Calculated properties

RPBE//r²SCAN+rVV10 gives the reaction PH3(g) → PH2* + H* (dissociative adsorption; PH2 goes to the Ga atom and H to the P atom) at two bonded surface atoms (bare Ga and bare P) on GaP(110) (clean surface) (1.25 nm² surface cell) (remark: not checked against measurements) an adsorption energy prior to reaction (negative values indicate binding) of -0.25 eV and an E(product) − E(separated reactants) of -0.26 eV.

RPBE + dilute-defect thermodynamics with r²SCAN vibrations gives a Si vacancy (V_Si) in Si₃W₅ (I4/mcm) (Wyckoff site with multiplicity 8 and point symmetry m.2m) (remark: the same calculation in r2SCAN missed its lab check on diffusion in compounds) a lg c_d at thermal equilibrium, 400 °C, stoichiometric material, c_d per lattice site of -11.3, a log10 of the equilibrium defect concentration per lattice site at 400 °C with 0.2 at.% excess Si of -13.4 and a log10 of the equilibrium defect concentration per lattice site at 400 °C with 0.2 at.% excess W of -10.5.